DFT results

Q: What does GGA-PBEsol give for the CsAg3S2(100) surface in C2/m, No. 12 (film thickness 14.6 Å)?
A: The ionization potential is 4.02 eV.

Q: What does PW91 give for a P substitutional in a sheet of C (carbon) (doped with 3.12% phosphorus)?
A: The ionization potential is 4.47 eV.

Q: What does GGA-PBE give for a (110)-oriented slab of AlN (aluminium nitride) (thickness ~11 Å, B replacing the outermost Al atoms)?
A: The ionization potential is 6.67 eV.

Task: estimate the RPBE+D3 result for the wurtzite zinc telluride(10-10) surface in P6_3mc, No. 186 (film thickness 7.5 Å).
Answer: ionization potential 5.17 eV
In the lab, ZnTe (cubic) shows an ionisation energy of 5.76 eV (298 K, photoelectric threshold).

Task: estimate the GGA-PBEsol result for the GaInAsBi(11-20) surface in P3m1, No. 156 (film thickness 6.5 Å).
Answer: ionization potential 4.64 eV

Task: estimate the HSE06@PBE result for the Ge2SiN4(010) surface in P2_1/m, No. 11 (film thickness 7.6 Å).
Answer: ionization potential 6.73 eV

Q: What does GGA-PBEsol give for a freestanding sheet of Bi2GaSbS6 (remark: doubtful)?
A: The ionization potential is 5.93 eV.

Q: What does r2SCAN+D4 give for a freestanding sheet of Sb4S3SeTe2 in Pm, No. 6 (3-layer) (remark: doubtful)?
A: The ionization potential is 4.67 eV.

Q: What does HSEsol give for the (11-20) surface of AlB2P3 in P3m1 (8.5 Å film)?
A: The ionization potential is 5.64 eV.

Task: estimate the GGA-PBEsol result for the Pb4SnSe5(110) surface in I4/mmm, No. 139 (film thickness 9.1 Å).
Answer: ionization potential 4.31 eV

Task: estimate the PBE+D3(BJ) result for a freestanding sheet of BiSbTe3 in P2_1/m, No. 11 (2-layer).
Answer: ionization potential 4.81 eV

Q: What does DFT-LDA give for the (11-20) surface of Sn2GeSi in R3m (6.4 Å film, hydrogen-capped)?
A: The ionization potential is 4.62 eV.

Task: estimate the GGA-PBE result for a (100)-oriented slab of CsNa2BO3 (around 9 Å in thickness).
Answer: ionization potential 3.96 eV

Task: estimate the PBE+D3 result for the HgZnTe2(11-20) surface in P3m1, No. 156 (film thickness 6.7 Å).
Answer: ionization potential 5.29 eV

Q: What does revPBE+D3(BJ) give for the chalcopyrite MgSnAs2(110) surface in I-42d, No. 122 (film thickness 4.3 Å)?
A: The ionization potential is 5.34 eV.

Q: What does HSE06 hybrid DFT give for the (100) surface of SrZrO3 in Pnma (11.8 Å film)?
A: The ionization potential is 6.82 eV.